1. WVS₃Se (Imm2), arsenic atom occupying a sulfur lattice site (site 2 of 3), on 1 of 12 sublattice sites: HSEsol net spin moment of the cell 4.765 μB, largest spin moment on one atom 1.301 μB
2. alpha-cristobalite silica (P4₁2₁2), gold atom occupying a silicon lattice site, with 25% gold: DFT-PBEsol net spin moment of the cell 1 μB, largest spin moment on one atom 0.206 μB
3. c-zirconium(IV) nitride, iron atom occupying a zirconium lattice site, on 1 of 12 sublattice sites: PBEsol+U (remark: doubtful: the moment doesn't fit the electron count, so bands are partly filled on this k-mesh) net spin moment of the cell 5.105 μB, largest spin moment on one atom 4.011 μB
4. Sc2GaAl3N6 (P3m1), neutral Sc vacancy (site 1 of 2), 48-atom cell: r2SCAN+D3(BJ)-ATM (remark: doubtful: the moment doesn't fit the electron count, so bands are partly filled on this k-mesh) net spin moment of the cell 2.267 μB, largest spin moment on one atom 0.274 μB
5. MnGaGe (P4/nmm), nickel atom occupying a gallium lattice site, on 1 of 8 sublattice sites: hybrid DFT (HSE06) (remark: doubtful) net spin moment of the cell 26.16 μB
6. bismuth orthosilicate (I4̄3d), beryllium atom occupying a silicon lattice site, on 1 of 6 sublattice sites: DFT-PBEsol (remark: doubtful: the moment doesn't fit the electron count, so bands are partly filled on this k-mesh) net spin moment of the cell 0.989 μB, largest spin moment on one atom 0.088 μB
7. θ-aluminum oxide (C2/m), germanium atom occupying an oxygen lattice site (site 2 of 3), on 1 of 36 sublattice sites: HLE17 net spin moment of the cell 2.013 μB, largest spin moment on one atom 0.720 μB
8. GdS2 (P21/c), As substituting for S (next to 5 Gd), 1 in 16: DFT (r2SCAN) (remark: doubtful: the run may have ended in a false, metastable or unconverged electronic or spin state) net spin moment of the cell 56.99 μB
9. W3MoSe3Te5 (Cm), Bi substituting for Se (site 3 of 3), 1 in 6: DFT (LDA) (remark: doubtful) net spin moment of the cell 0.407 μB, largest spin moment on one atom 0.085 μB
10. Rb₂Sn₂O₃ (R3̄m), bismuth atom occupying a tin lattice site, with 25% bismuth: TPSS (remark: doubtful) net spin moment of the cell 0.358 μB, largest spin moment on one atom 0.083 μB
11. MgHgZnS₃ (P3m1), indium atom occupying a mercury lattice site (site 2 of 2), on 1 of 8 sublattice sites: r2SCAN+rVV10 (remark: doubtful) net spin moment of the cell 0.000 μB, largest spin moment on one atom 0.000 μB
12. CeMo₆S₈ (R3̄), niobium atom occupying a molybdenum lattice site, on 1 of 12 sublattice sites: DFT (r2SCAN) net spin moment of the cell 1 μB, largest spin moment on one atom 0.464 μB
13. Sr₃Ga₂As₄ (C2/c), neutral vacant gallium site, 36-atom supercell: r2SCAN+D3(BJ) net spin moment of the cell 1 μB, largest spin moment on one atom 0.307 μB
14. LuSb₂O₄Cl (P4/mmm), phosphorus atom occupying an oxygen lattice site, on 1 of 16 sublattice sites: DFT (r2SCAN) net spin moment of the cell 1 μB, largest spin moment on one atom 0.461 μB
15. AgGaGeSe₄ (I4̄), nickel atom occupying a gallium lattice site, on 1 of 5 sublattice sites: MS0 net spin moment of the cell 3 μB, largest spin moment on one atom 1.487 μB
16. double perovskite NaLa₂RuO₆, calcium atom occupying a sodium lattice site, on 1 of 4 sublattice sites: DFT-PBEsol (remark: not the ground state) net spin moment of the cell 11 μB, largest spin moment on one atom 1.533 μB
17. orthorhombic silicon disulfide (Ibam), antimony atom occupying a silicon lattice site, on 1 of 12 sublattice sites: GAM net spin moment of the cell 0.999 μB, largest spin moment on one atom 0.213 μB
18. trivanadium heptoxide (Pmmn), neutral vacant vanadium site (8-fold site), 40-atom supercell: vdW-DF net spin moment of the cell 1 μB, largest spin moment on one atom 0.822 μB
19. LiTaCoAl (F4̄3m), neutral antisite aluminum on the tantalum sublattice, 32-atom supercell: PBEsol+SOC (remark: doubtful: the moment doesn't fit the electron count, so bands are partly filled on this k-mesh) net spin moment of the cell 0.737 μB, largest spin moment on one atom 0.079 μB, largest orbital moment on one atom, in size 0.007 μB
20. GdCuOSe (P4/nmm), iodine atom occupying a selenium lattice site, on 1 of 8 sublattice sites: DFT (r2SCAN) (remark: doubtful) net spin moment of the cell 56.18 μB, largest spin moment on one atom 6.925 μB
21. Tl₄PbTe₃ (I4/mcm), antimony atom occupying a tellurium lattice site (10-fold site), with 16.7% antimony: PBEsol+SOC (remark: doubtful) net spin moment of the cell 0.103 μB, largest spin moment on one atom 0.013 μB
22. NaAuS₂O₈ (P2₁/c), neutral antisite sulfur on the gold sublattice, 48-atom supercell: WC net spin moment of the cell 1 μB, largest spin moment on one atom 0.556 μB
23. MoCoGa (I4mm), neutral vacant cobalt site, 27-atom supercell: HISS (remark: doubtful) net spin moment of the cell 13.7 μB
24. HgC₄N₂H₄Br₂ (C2/m), neutral vacant hydrogen site, 26-atom supercell: vdW-DF-cx net spin moment of the cell 1 μB, largest spin moment on one atom 0.388 μB
25. Mg₂PbMnO₆ (R3), lithium atom occupying a magnesium lattice site (site 1 of 2), on 1 of 8 sublattice sites: DFT (r2SCAN) net spin moment of the cell 11 μB, largest spin moment on one atom 2.649 μB
26. Cu₂MnGeS₄ (Pmn2₁), neutral antisite copper on the germanium sublattice, 32-atom supercell: DFT-PBEsol net spin moment of the cell 17 μB, largest spin moment on one atom 3.788 μB
27. GaS (R-3m), W substituting for Ga, 1 in 14: mBEEF net spin moment of the cell 1 μB, largest spin moment on one atom 0.675 μB
28. Hf₄S₂Se₅Te (Pm), neutral vacant tellurium site, 48-atom supercell: r2SCAN+D3(BJ) (remark: doubtful) net spin moment of the cell 0.480 μB, largest spin moment on one atom 0.070 μB
29. tetragonal BaO2 (I4/mmm), Al substituting for O, 1 in 32: WC net spin moment of the cell 0.919 μB, largest spin moment on one atom 0.026 μB
30. Al₇NAs₆ (R3), magnesium atom occupying an aluminum lattice site (site 1 of 3), on 1 of 21 sublattice sites: hybrid DFT (HSE06) (remark: doubtful) net spin moment of the cell 1 μB
31. chalcopyrite silver aluminium selenide, germanium atom occupying an aluminum lattice site, on 1 of 10 sublattice sites: DFT-PBEsol net spin moment of the cell 0.926 μB, largest spin moment on one atom 0.134 μB
32. CoB2SnO6 (R-3), P substituting for O, 1 in 18: DFT-PBEsol net spin moment of the cell 8 μB, largest spin moment on one atom 2.580 μB